Computed values

[DFT-PBEsol] Tl3AsTe3 in R3m: cell length a = 10.44 Å, lattice parameter c = 7.115 Å, ρ = 7.940 g cm⁻³, nearest-neighbor distance averaged over all atoms = 2.935 Å
[DFT (r2SCAN)] NbCrMo2C2N2 in P-3m1: cell length a = 2.870 Å, lattice parameter c = 22.41 Å, ρ = 8.080 g cm⁻³, nearest-neighbor distance averaged over all atoms = 2.139 Å, shortest N–neighbor distance in the first coordination shell = 2.088 Å, longest N bond length in the first coordination shell = 2.215 Å
[rev-vdW-DF2] W3VSe8 in P-6m2: cell length a = 3.311 Å, lattice parameter c = 26.04 Å, ρ = 8.292 g cm⁻³, nearest-neighbor distance averaged over all atoms = 2.532 Å, shortest V–neighbor distance in the first coordination shell = 2.490 Å, longest V bond length in the first coordination shell = 2.490 Å
[DFT-PBEsol] Ti2Ta2CoAl7 in Imm2: cell length a = 3.906 Å, b-axis length = 3.913 Å, lattice parameter c = 23.73 Å, ρ = 6.460 g cm⁻³, nearest-neighbor distance averaged over all atoms = 2.689 Å, shortest Co–neighbor distance in the first coordination shell = 2.582 Å